Formula  Space group  Case  Theory  Remark  Substitution energy E_sub [eV]
ZnBr2  I-42d  Ga at the Zn position, 1 in 10  PET-OMat-S+D3(BJ) (machine-learned potential)  -  1.03
AlB3As4  R3m  Si at the As position (site 4 of 4), 1 in 16  HSE  doubtful: it includes the strain energy of another functional's geometry  0.41